Simulation summary

Y2Ni12As7 (space group P-6)
functional: DFT-r2SCAN
elastic constant (C11): 242 GPa
elastic constant (C12): 133 GPa
elastic constant (C13): 113 GPa
elastic constant (C33): 232 GPa
elastic constant (C44): 47.7 GPa

HgIn2NpBr6 (space group R3)
functional: r2SCAN+U
volume: 41.6 Å³/atom